Calculated properties

When LaScO3 (lanthanum scandium oxide) (P2_1/m) is calculated with r2SCAN+rVV10, the enthalpy of formation is -3.78 eV/atom.